First-principles data

Na₂O₄Se in No. 70, same cell size and shape as Na₂SO₄; DFT-PBE; mean distance to the nearest neighbour 1.844 Å; mean distance from the Se site to its 4 nearest neighbours 1.668 Å